Computed values

Formula  Symmetry  System  Functional  Remark  Result
monoclinic ScCuSrSe3  No. 11  H interstitial  HSE06  -  (+1/−1) CTL above the VBM 0.93 eV; (+1/−1) CTL below the CBM 0.37 eV
monoclinic FeCoTe4  No. 14  -  r2SCAN  -  net magnetization 0.50 μ_B/atom
Sr3NbV2O9  P2  -  r2SCAN+U shifted to the HSE06 gap  -  refractive index at a wavelength of 589 nm 1.40
orthorhombic AuCs2PS4  No. 57  -  r2SCAN+rVV10  -  Vzz(Au) -55.2 ×10²¹ V/m²; electric field gradient asymmetry η at the gold nucleus 0.01; absolute value of eQV_zz/h at the gold nucleus 730 MHz; position of the highest-frequency peak in the gold NQR spectrum 365 MHz
P2/c Lu2WO6(001) on Fm-3m PbSe(110)  -  -  r2SCAN+rVV10  -  ideal work of separation (W_sep) 0.68 J/m^2; dipole potential step across the interface -0.21 eV
Ruddlesden-Popper ZrBa2O4  No. 139  antisite Ba on the Zr sublattice, in the growth that favours it most  r2SCAN with HSE06 band edges  further charges may be stable  defect formation energy with EF halfway between the VBM and CBM 2.26 eV
Hf2TlC  P63/mmc  holes  HSE06 + SOC  -  Seebeck coefficient α for a doping density of 1e+20/cm³ at 300 K 2 uV/K; Seebeck coefficient α for a doping density of 1e+21/cm³ at 300 K 6 uV/K
triclinic OsAgAc2O8  No. 2  -  r2SCAN  -  Vzz(Ag) -8.57 ×10²¹ V/m²; electric field gradient asymmetry η at the silver nucleus 0.47; electric field gradient asymmetry η at the actinium nucleus 0.24; Vzz(Os) 24.8 ×10²¹ V/m²; electric field gradient asymmetry η at the osmium nucleus 0.40
orthorhombic Ir2Mg2Sc  No. 65  -  r2SCAN  -  Vzz(Ir) 18.0 ×10²¹ V/m²; electric field gradient asymmetry η at the iridium nucleus 0.21; absolute value of eQV_zz/h at the iridium nucleus 355 MHz; position of the highest-frequency peak in the iridium NQR spectrum 179 MHz
orthorhombic InYBa2Se5  No. 36  -  HSE06 + SOC  -  conductivity-to-relaxation-time ratio (undoped, a direction, 900 K) 4.4e-05 ×10¹⁸ per Ω m s; b-axis electrical conductivity per relaxation time σ/τ of the undoped material at 900 K 1.6e-05 ×10¹⁸ per Ω m s; c-axis electrical conductivity per relaxation time σ/τ of the undoped material at 900 K 2.6e-05 ×10¹⁸ per Ω m s
Zr5TiNi6  C2/m  -  r2SCAN  -  average Bader volume per Zr atom 14.7 Å^3; average Bader volume per Ti atom 9.7 Å^3; average Bader volume per Ni atom 18.2 Å^3
orthorhombic Zn5Fe  No. 65  -  r2SCAN + SOC  -  orbital moment per Fe atom (M ∥ a) 0.054 μB; orbital magnetic moment of iron with spins along the b axis 0.063 μB
ThN (100) (Fm-3m)/SrAl4O7 (001) (C2/c) interface  -  -  r2SCAN+rVV10  -  dipole potential step across the interface -1.18 eV
hexagonal WSe2 (tungsten diselenide)  No. 187  -  HSE06 + SOC  -  c-axis electrical conductivity per relaxation time σ/τ of the undoped material at 900 K 0.00060 ×10¹⁸ per Ω m s
Sc2FeGa  P4/mmm  -  r2SCAN  -  average spin moment per Fe atom including induced moments 1.34 μB
tetragonal Ir4MnCa2P3  No. 115  -  r2SCAN + SOC  -  orbital moment per Mn atom (M ∥ a) 0.028 μB